formula  system  method  remark  result
zinc-blende GaAs  Mg_Ga-Ga_As associate, charge +3, atom: Ga with 3 As at 2.40 to 2.49 Å and 1 Mg at 2.77 Å, 2.7 Å from the defect  r²SCAN ΔSCF  such values missed their lab check, which had only other elements; one k-point can split like atoms by about 0.3 eV  initial-state term of ΔE_B(Ga 2p) (defective minus perfect crystal) 0.90 eV
Si3N4/GaN system (polar GaN orientations)  Ga atom (bonded to 3 N at 1.95 to 1.99 Å and 1 Ga at 2.84 Å; 1.9 Å from the defect's centre; 6.0 Å into the GaN from the interface at the Ga face (0001) of GaN) at an N vacancy (charge 0; spin moment 1 μB; 6.0 Å into the GaN from the interface at the N face (000-1) of GaN) in a stack  PBEsol ΔSCF on HSE06 geometries  atoms' shifts narrowly missed their lab check; one small model of the interface  ΔE_B^initial(Ga 2p) vs. the same atom without the defect 0.31 eV; ΔE_B^final(Ga 2p), screening term only, vs. the same atom without the defect -0.58 eV